TiPt6Ge6 [P6/mmm] was studied in r²SCAN+rVV10, where its theoretical band gap equals 0.00 eV.
orthorhombic Zn4SeSTe2 [Aem2] was studied in WC, where its theoretical band gap equals 1.16 eV.